- amorphous In-Ga oxide (In:Ga = 2:1), In atom (bonded to 5 O and 1 H; to 6 O without the defect; 2.33 Å from the defect) at an O vacancy holding one H (charge +1; as H on metal; the missing O was bonded to 4 In; nearest metals In at 2.0 Å, In at 2.3 Å, In at 2.4 Å, In at 2.5 Å and In at 3.3 Å): r²SCAN (remark: such values missed their lab check, which had only other elements; a learned potential made the glass; includes a lasting rearrangement of the glass) ¹¹⁵In quadrupolar coupling constant C_Q -282 MHz, quadrupole asymmetry parameter η 0.44
- amorphous InGaZnO_x (In/Ga/Zn molar ratio 2/3/1), Ga atom (bonded to 4 O; 3.28 Å from the defect) at an O vacancy (charge 0; the missing O was bonded to 1 In and 2 Ga; nearest metals Ga at 1.5 Å, In at 1.9 Å, Ga at 2.4 Å, Ga at 3.3 Å and Ga at 3.7 Å): HSE06 on r2SCAN geometries (remark: such values missed their lab check; a learned potential made the glass) ⁷¹Ga quadrupolar coupling constant C_Q 31.0 MHz
- N vacancy with added H near the interface of Si3N4 on the polar faces of Al0.25Ga0.75N, 1.2 Å into the amorphous Si3N4 from interface 1, the metal face, (0001), of Al0.25Ga0.75N against Si3N4: HSE06 (remark: one site in one model; the passivant doesn't stay bonded at the defect; its depth differs with its charge; this method missed its lab check) (+2/0) charge transition level above the VBM of Al0.25Ga0.75N 2.27 eV
- clean tantalum (110) surface, ordered monolayer of the amine C6H7N (R-NH2 → RNH2*, R = phenyl), 5.21 molecules per nm², 2 per cell: rev-vdW-DF2 (remark: this kind of calculation missed its lab check; such changes were mostly too negative; not every molecule is bonded to the surface) work function shift ΔΦ on coating -1.40 eV
- silanol-terminated SiO2(101) in the α-cristobalite structure, α_OH = 4.9 OH/nm² (single silanols only), reaction O-SiH2Me* + O3 → O-SiH2(OOOMe)* (oxidant's insertion; following O-H* + SiH3Me → O-SiH2Me* + H2; the grafted Si is bonded to one O of the surface), 1.63 nm² cell: ωB97M-V//r2SCAN+rVV10 (remark: not checked against measurements; a lower path may exist; one determinant describes ozone poorly) activation barrier from the adsorbed state 1.25 eV, apparent barrier referenced to separated reactants 0.96 eV, backward reaction barrier 4.23 eV, effective energy barrier (largest climb from any state to any later state on the path) 1.25 eV
- zinc-blende ZnSe (F-43m), As on Se's site, net spin 1 μB at charge 0 and 0 μB at charge -1: HISS (remark: such values missed their lab check) photoluminescence linewidth at 0 K for recombination of a conduction-band electron with the defect in charge state 0 0.28 eV
- H3PO4-assisted hydrolysis of the Si–O bond in the SiGe cluster model SiH(GeH3)2-OH in aqueous solution, 3 further explicit waters, etchant at 1 mol/L, associative path: ωB97M-V/SMD//B3LYP-D4 (remark: this method missed its lab check) Gibbs energy of activation at 25 °C taken as the largest increase from the reactants or any preceding minimum 66.7 kJ mol⁻¹, log10 of the pseudo-first-order Eyring rate constant per bond in s⁻¹ at 25 °C and 1 mol/L etchant 1.1, decimal logarithm of the second-order Eyring rate coefficient per bond in dm³ mol⁻¹ s⁻¹ at 25 °C and infinite dilution 1.1
- 2H-MoS2 (P63/mmc) with V on 3.12% of the Mo sites (5.8×10²⁰ cm⁻³), bulk layered crystal, periodic array of neutral dopants, at the undoped r2SCAN+rVV10 lattice, no spin-orbit coupling: LAK on r2SCAN+rVV10 geometries (remark: the same calculation in HSE06 missed its lab check) c-axis optical effective mass of the pure host with the Fermi level rigidly shifted to give the same hole density 1.05 m0, hole optical effective mass perpendicular to c from the rigid bands of the pristine host at equal carrier density 0.759 m0
- initially bare bixbyite Y2O3(111), after replacing 3.1 O per nm² by 2 Br each, 1.94 nm² cell: r2SCAN+rVV10 (remark: a rebuilt layer, which a real surface needn't reach; from a provisional projection) mean ICOHP of the intact Y–O back bonds before modification, for surface Y bonded to 2 Br of the added atoms -3.70 eV, post-modification mean ICOHP of surviving back bonds to O at surface Y bonded to 2 added Br -3.83 eV
- prereaction complex for gas-phase formation of In(CH3CH2O)F2 and HF from InF3 and CH3CH2OH by protonolysis, singlet: PBE0-D3(BJ)//ωB97X-D3(BJ) (remark: not checked against measurements) H(298 K) − ΣH(free reactants, 298 K) -110.5 kJ mol⁻¹
- A-type La2O3, carbon replacing oxygen (CO), net spin 0 μB at charge +4 and 1 μB at charge +3, in a metastable form at charge +3: DD-r2SCAN (remark: it has rearranged away from the named sites; one charge is never the lowest (negative U); such values missed their lab check) lattice relaxation energy in charge state +4, starting from the relaxed structure of charge state +3 1.59 eV, Huang–Rhys factor in charge state +4, starting from the geometry of charge state +3 48, effective phonon energy ħΩ in charge state +4, along the +4/+3 configuration coordinate 30 meV, lattice relaxation energy in charge state +3, starting from the relaxed structure of charge state +4 1.28 eV, Huang–Rhys factor in charge state +3, starting from the geometry of charge state +4 38, effective phonon energy ħΩ in charge state +3, along the +4/+3 configuration coordinate 29 meV
- atomic H adsorbed on Ru(10-15) precovered with 1.2 chd per nm², 1.69 nm² cell, chd: 1,3-cyclohexadiene: rev-vdW-DF2 (remark: this method missed its lab check on clean surfaces) formation energy with H2(g) as the reference state -0.63 eV
- amorphous InGaZnO_x (In/Ga/Zn molar ratio 1/4/1), Ga atom (bonded to 4 O; 2.99 Å from the defect) at interstitial H (charge -1; as H on metal; nearest metals Ga at 1.8 Å, In at 1.9 Å, Ga at 2.8 Å, Ga at 3.0 Å and Zn at 3.2 Å): r²SCAN (remark: not checked against measurements; a learned potential made the glass; usually not the lowest form at this charge; without the cell's charged background, about 0.2 eV higher per unit of positive charge; with the core hole its sign may differ) Ga 1s binding energy shift without final-state effects, relative to the Ga average in the defect-free film -0.05 eV, initial-state Ga 1s core-level binding energy shift relative to the same atom in the defect-free structure -0.10 eV
- a-InGaZnO4 at a low density of 5.24 g/cm³, O atom (neighbours Ga at 1.91 Å (which has 5 O), In at 2.03 Å (5 O), In at 2.15 Å (7 O), In at 2.51 Å (6 O)), defect-free, quenched sample 2, 1 eV broadening, energy scale calibrated to ZnO's measured peak: LAK with a full core hole on r2SCAN geometries (remark: such values missed their lab check; a learned potential made the glass) photon energy at which the O K-edge absorption cross section first reaches 0.25 Mb 531.24 eV, normalized first moment of the O K-edge XAS spectrum over 528–548 eV 538.64 eV, position of the 1st of 3 absorption peaks at the O K edge 534.3 eV, energy of the 2nd of 3 maxima in the oxygen K-edge X-ray absorption spectrum 540.8 eV, position of the 3rd of 3 oxygen K-edge X-ray absorption peaks 544.5 eV
- diamond cubic Si (Fd-3m), Sn on Si's site next to interstitial Cr, charge +1, spin 5/2, about C2v symmetry, nucleus: Si with 4 Si at 2.35 to 2.42 Å and 1 Cr at 2.74 Å, 2.74 Å from the atom with the most spin: r2SCAN on HSE06 geometries (remark: the isotropic part lacks core polarization) A_iso(²⁹Si) 2.84 MHz, anisotropic part b of the silicon-29 hyperfine interaction (where A∥ = a + 2b) -1.64 MHz
- amorphous Ga-Zn oxide (Ga:Zn = 5:1), Ga atom (bonded to 4 O; 3.61 Å from the defect) at interstitial H (charge -1; as a hydroxyl; nearest metals Zn at 2.5 Å, Ga at 2.5 Å, Ga at 2.5 Å, Ga at 2.6 Å and Ga at 2.8 Å): LAK on r2SCAN geometries (remark: such values missed their lab check; a learned potential made the glass; metals trap two of the electrons; includes a lasting rearrangement of the glass) ⁷¹Ga quadrupolar coupling constant C_Q -9.7 MHz